Task: estimate the r2SCAN result for InGaPAs (space group P3m1) (-0.8% biaxial strain in the (10-10) plane).
Answer: unit-cell edge length c 20.07 Å, crystallographic density D_x 5.023 g/cm3, average nearest-neighbor distance 2.459 Å, shortest P–X distance (X in the first shell) 2.358 Å, maximum first-shell bond length around phosphorus 2.552 Å and out-of-plane strain normal to (10-10) 0.524 %